Calculated properties

Within HSE06, O-deficient site (V_O) with added H close to the a-La2O3/a-HfO2 interface (depth in a-HfO2 = 0.5 Å, relative to interface 1) (remark: one site in one model; not checked against measurements) is found to have a H binding energy relative to interstitial H 3.5 Å into a-HfO2, positive if bound, EF at the CBM of a-La2O3 of -0.68 eV.